First-principles data

With vdW-DF3-opt2, we obtain for intermetallic HfZr2Tl6Ga3 (Fmmm, no. 69) an electronic density of states near the Fermi level (within about 0.4 eV) of 0.391 states/eV per atom. With mBEEF, we obtain for Cl on the B site in Mg2Rh5GaB2 (magnesium rhodium gallium boride) (P4/mbm, no. 127) (site fraction 1/8) an electronic density of states near the Fermi level (within about 0.4 eV) of 0.276 states/eV per atom. With r2SCAN, we obtain for HfTi3VN5 (hafnium titanium vanadium nitride) (R3m, no. 160) (remark: doubtful: a missing or small moment may come from starting with too little spin, or none) an electronic density of states near the Fermi level (within about 0.4 eV) of 0.476 states/eV per atom. With OFR2, we obtain for Ag5SnSe6 (C2/m) an electronic density of states near the Fermi level (within about 0.4 eV) of 0.423 states/eV per atom.